Computed values

Within B2GP-PLYP-D3(BJ)//ωB97X-D3(BJ), the gas-phase dissociative ionization e⁻ + Ga(C5Me5)Me2 → GaMe2⁺ + C5Me5 + 2 e⁻ (remark: not checked against measurements) is found to have a thermochemical threshold energy at 0 K of 8.74 eV.

Within ωB97M-V//ωB97X-D3(BJ), the gas-phase dissociative electron attachment e⁻ + ZnCl2(NCMe) → ZnCl(NCMe) + Cl⁻ (NCMe: acetonitrile) (remark: not checked against measurements) is found to have a thermochemical threshold energy at 0 K of 1.02 eV.